DFT results

hexagonal Hf2ZrNbN4 in P-6m2; HSE06; density of electronic states g(E) within roughly 0.2 eV on either side of the Fermi level: 0.314 states/eV per atom
rhombohedral Ag7Cu3 in R-3m, neutral Cu vacancy defect (6-fold site), 40-atom simulation cell, Cu-rich chemical potentials; r²SCAN; defect formation enthalpy ΔH_f: 1.04 eV
orthorhombic TiPdSi in Pnma, (001) slab, 11.0 Å thick film; PBEsol; specific surface energy: 2.52 J/m²
tetragonal Ag2AlBO4 in I-4; PBEsol; electron band mass: 0.37 m_0
monoclinic Sn4S3Se3Te2 in Pm; r2SCAN+rVV10; cell volume per atom: 26.6 Å³/atom
tetragonal Cs2V5O13 in I4mm, Cl at the O position (site 4 of 4), 1 out of 26; HSE06; volume change per atom: 8.153 %
monoclinic Y6Cu6InGe2 in C2/m; MS-B86bl; density of electronic states g(E) within roughly 0.4 eV on either side of the Fermi level: 0.614 states/eV per atom
tetragonal HfPd2Si2 in I4/mmm; MS1; density of electronic states g(E) within roughly 0.4 eV on either side of the Fermi level: 0.455 states/eV per atom
monoclinic Ta3NbC5 in Cm; PBEsol; computed energy band gap: 0.00 eV
SrFeCoSi2 in I-4m2, (100) surface, 11.9 Å film; r²SCAN (remark: doubtful); specific surface energy: 1.40 J/m²
monoclinic Sr4Ca3Au2 in C2/m; r²SCAN; formation energy from the elements: -0.40 eV atom⁻¹
Ni2Ge3O8 in C2/m; r2SCAN+rVV10 (remark: doubtful: it includes the strain energy of another functional's geometry); formation energy from the elements: -1.62 eV atom⁻¹
tetragonal ScCuGa2 in P4/mmm, W at the Sc position, 1 out of 8; PET-OMat-S (machine-learned potential); substitution energy E_sub: 1.79 eV
cubic MnRh2Ga in Fm-3m, Ni at the Mn position, doped with 25% nickel; HSEsol; density of electronic states g(E) within roughly 0.4 eV on either side of the Fermi level: 0.206 states/eV per atom; degree of spin polarisation around E_F: 17.11 %; cell spin magnetic moment: 16.17 μ_B; maximum site-projected spin moment: 4.123 μ_B
eta-manganese(II) nitride, (110) slab, 4.0 Å thick film; HSE06 (remark: not the ground state; doubtful: it includes the strain energy of another functional's geometry); specific surface energy: 0.55 J/m²
Cr3Fe3GeAs2 in P-62m, (10-10) surface, 15.3 Å film; PBEsol; magnetic moment: 0.85 μ_B/atom
LaZnGa3, slab cut parallel to the (100) plane, slab thickness of about 9 Å; PBEsol; work function φ: 4.10 eV
orthorhombic MgZnS2 in Pmc21, Ga at the Zn position, 1 out of 8; PBEsol; cell spin magnetic moment: 0.922 μ_B; maximum site-projected spin moment: 0.254 μ_B
Rb2NaMnO4 in P21/m; HSE06; computed maximum bandgap in the neighbourhood of the Fermi energy: 3.685 eV; computed gap between the highest occupied and lowest unoccupied levels: 3.685 eV; maximum site-projected spin moment: 1.633 μ_B
orthorhombic strontium orthostannate (Sr2SnO4) in Cmce, Ir at the Sn position, 1 out of 4; rev-vdW-DF2; cell spin magnetic moment: 1 μ_B; maximum site-projected spin moment: 0.603 μ_B
rhombohedral HfNb3WC5 in R3m, neutral C vacancy defect (site 4 of 5), supercell size: 40 atoms; HSE06; density of electronic states g(E) within roughly 0.4 eV on either side of the Fermi level: 0.259 states/eV per atom
hexagonal Y2NiAs2 in P63/mmc, (11-20) slab, 8.1 Å thick film; r2SCAN+rVV10; E_vac − E_CBM: 3.59 eV
rhombohedral Na3Pt10Si5 in R32; r²SCAN; unit-cell edge length a: 10.18 Å; lattice parameter c: 10.18 Å
monoclinic Ca2Pt2In3Sn in Cm, Zn at the In position (next to 5 Ca, 3 In, 3 Pt and 1 Sn), doped with 8.33% zinc; r²SCAN; density of electronic states g(E) within roughly 0.4 eV on either side of the Fermi level: 0.357 states/eV per atom